orthorhombic Hf2Ir3Pt3 in Pmmm, orthorhombic; r2SCAN; shear modulus: 154 GPa; Young's modulus: 389 GPa; Poisson ratio: 0.27; density: 20.2 g/cm³; hydrostatic bulk modulus: 277 GPa; universal anisotropy index: 0.26
tetragonal Ta4CoAl in P4/mcc, tetragonal; r2SCAN; reflectance (450 nm): 53 %; reflectance (550 nm): 53 %; reflectance (633 nm): 56 %; reflectance (650 nm): 56 %
cubic Ba3Zn5Sc2O11 in F-43m, cubic; r2SCAN; bulk modulus: 114 GPa
monoclinic Cs3NaAg2P2 in Pm, monoclinic; r2SCAN+rVV10; electron mass (along b): 0.31 m_e; electron mass (at 13° from [10−1]): 0.56 m_e; electron mass (at 11° from [101]): 0.72 m_e
monoclinic Sr3Ag3Al in C2/m, monoclinic; r2SCAN; plasma frequency: 2.72 eV; rms Fermi velocity: 3.56 ×10⁵ m/s; resistivity times mean free path: 26.5 ×10⁻¹⁶ Ω m²; lowest plasma frequency: 1.99 eV; highest plasma frequency: 3.04 eV; resistivity times mean free path along best axis: 21.8 ×10⁻¹⁶ Ω m²
hexagonal ScNi2Sn in P63/mmc, hexagonal; r2SCAN; elastic constant (C11): 226 GPa; elastic constant (C12): 93.2 GPa; elastic constant (C13): 79.2 GPa; elastic constant (C33): 282 GPa; elastic constant (C44): 38.3 GPa
Pb2TiGeO6 in P4mm; r2SCAN shifted to the HSE06 gap; onset of direct absorption at 1 per μm: 3.15 eV; calculated onset above band gap: 0.06 eV; onset of direct absorption at 10 per μm: 4.02 eV; direct absorption at 589 nm: 0.00 per μm; efficiency of an ideal solar cell 0.5 μm thick by direct absorption: 2.8 %
tetragonal K2HgO2 in I4/mmm, tetragonal; r2SCAN + SOC; valence spin splitting: 0.00 meV; valence spin splitting coefficient α: 0.00 eV Å; conduction spin splitting: 0.00 meV; conduction spin splitting coefficient α: 0.00 eV Å
monoclinic Rb2TbDyS4 in P2/m, monoclinic; r2SCAN+rVV10; electron density of states mass: 1.3 m_e; effective density of conduction states at 300 K: 3.6e+19 per cm³; distance to the next conduction band: 0.00 eV; hole mass: 0.88 m_e; hole density of states mass: 1.7 m_e; effective density of valence states at 300 K: 5.8e+19 per cm³
PdPtSb2 in P-3m1; r2SCAN; mean Bader basin volume (Pd): 18.4 Å³; mean Bader basin volume (Pt): 21.3 Å³; mean Bader basin volume (Sb): 21.7 Å³
tetragonal LaCrN2H in P4/mmm, tetragonal; r2SCAN; net moment: 0.0 μB/atom
orthorhombic SrZnF4 in Cmc21, orthorhombic; r2SCAN; hole mass (along a): 0.80 m_e; hole mass (along c): 14 m_e